Simulation summary

- α-cristobalite SiO2(101) slab bearing 4.9 single silanols (≡Si-OH) per square nanometer of surface, band of the C-H stretch of CH bonded to two C and Ir (4 modes per cell) at the reacting site after the step O-H* + Ir(MeCp)(chd) → O-Ir(chd)* + MeCpH (chd = 1,3-cyclohexadiene), cell area 1.6 nm²: r²SCAN+rVV10 (remark: not checked against measurements; the product may have lower forms) infrared intensity (per cell, field normal to the surface) 6.9 km/mol